Crystal, Case, Method, Remark, "Shortest Cl–Y bond length, q = +1 [Å]", "Shortest Cl–Y bond length, q = -1 [Å]"
C-type Y2O3, chlorine interstitial, DD-RSH-CAM, the guest may have taken a host atom's site, 2.53, 2.53